DFT results

Task: estimate the r2SCAN result for cubic CdSrCs₂Cl₆ (Fm-3m, #225) (+0.8% biaxial strain in the (110) plane).
Answer: wavenumber of the lowest-lying optical phonon at the Brillouin zone centre (negative if imaginary) -26.22 1/cm, one-third of the trace of the high-frequency dielectric tensor 2.717 and n_avg (long-wavelength limit, mean over directions) 1.648

Task: estimate the MACE-MPA-0 (machine-learned potential) result for ZrAgAl (P-6m2) (-1.5% uniaxial strain along [0001]).
Answer: wavenumber of the lowest-lying optical phonon at the Brillouin zone centre (negative if imaginary) 93.39 1/cm

Q: What does r2SCAN give for tetragonal Bi₂Fe (I4/mcm, #140)?
A: The wavenumber of the lowest-lying optical phonon at the Brillouin zone centre (negative if imaginary) is 54.30 1/cm.

Q: What does HSE06 give for tetragonal SnHgSe₂ (P4/mmm, #123)?
A: The wavenumber of the lowest-lying optical phonon at the Brillouin zone centre (negative if imaginary) is -35.24 1/cm.

Task: estimate the rVV10 result for hexagonal VS₂ (P6₃mc, #186) (remark: not the ground state; doubtful).
Answer: wavenumber of the lowest-lying optical phonon at the Brillouin zone centre (negative if imaginary) 29.51 1/cm

Task: estimate the r2SCAN result for FeSi-type RuSi (P213) (+1.5% uniaxial strain along [001]).
Answer: wavenumber of the lowest-lying optical phonon at the Brillouin zone centre (negative if imaginary) 165.1 1/cm

Task: estimate the MACE-MPA-0 (machine-learned potential) result for rhombohedral GaIn₃Mg₂O₈ (R-3m, #166).
Answer: wavenumber of the lowest-lying optical phonon at the Brillouin zone centre (negative if imaginary) 78.14 1/cm

Q: What does PBEsol give for HfGaAl2 (P4/mmm)?
A: The wavenumber of the lowest-lying optical phonon at the Brillouin zone centre (negative if imaginary) is 123.0 1/cm, the ρ_ab (phonon-limited, 300 K) is 9.766 uOhm cm, the c-axis resistivity due to electron-phonon scattering at 300 K is 9.601 uOhm cm, the λ_e-ph is 0.447 and the electronic mean free path ℓ at 300 K is 9.387 nm.